DFT results

compound	space group	method	11 component of the elastic stiffness tensor in Voigt notation [GPa]	12 component of the elastic stiffness tensor in Voigt notation [GPa]	13 component of the elastic stiffness tensor in Voigt notation [GPa]	33 component of the elastic stiffness tensor in Voigt notation [GPa]	44 component of the elastic stiffness tensor in Voigt notation [GPa]	66 component of the elastic stiffness tensor in Voigt notation [GPa]
SrAu4Sn6	I-42m	r²SCAN	84.3	62.9	50.4	108	15.3	23.2